Calculated properties

G0W0@r2SCAN run on KLiBe2F6 (C2/c), start: r²SCAN finished: smallest direct quasiparticle gap from G0W0 on top of r2SCAN = 12.84 eV, G₀W₀/r²SCAN gap difference E_g(direct) − E_g(fundamental) = 0.00 eV
r2SCAN run on D022 TiAl3 (I4/mmm) finished: mass per unit volume = 3.42 g/cm³, energy relative to competing phases = 10 meV/atom, E_coh = 4.30 eV/atom, Fermi-level density of states = 0.39 per eV per atom; vs measured: density 3.4 g/cm³